Calculated properties

orthorhombic potassium zirconate (K2ZrO3) in Cmc2_1 by HSE06+D3 -> theoretical bandgap 5.49 eV
trigonal Li2Mg4Si2Te in P-3m1 by HSE06+D3 -> theoretical bandgap 0.84 eV
2H-WS2 in P63/mmc by HSE -> theoretical bandgap 1.66 eV; vs experimental value: band gap 1.4 eV (indirect, bulk)
orthorhombic CuSbTeSe in Pnma by HSE06+D3 -> theoretical bandgap 1.01 eV
monoclinic Ba3Ru2O10 in Cm by HSE -> theoretical bandgap 1.99 eV
BPH4 in P31 by r2SCAN+rVV10 -> theoretical bandgap 5.64 eV
chalcopyrite magnesium germanium arsenide by HSE -> theoretical bandgap 1.51 eV
CuAu-I ordered InGaAs2 by r2SCAN+rVV10 -> theoretical bandgap 0.33 eV; vs experimental value: Ga0.5In0.5As (alloy): band gap 0.8 eV (polycrystal, 100 K, direct, n = 5e16 to 2.5e18 cm-3, photoconductivity)
orthorhombic BiCrMoO6 in Pna2_1 by r2SCAN+U -> theoretical bandgap 1.76 eV
monoclinic Cs2NaAs3O9 in P2_1/c by DD-r2SCANH with spin-orbit coupling -> theoretical bandgap 7.58 eV
Tb4Ti3O12 in P-1 by HSE (remark: 4f levels left out) -> theoretical bandgap 4.44 eV
trigonal LiHf4TiCo5Sb4Te2 in P3m1 by HSE -> theoretical bandgap 0.33 eV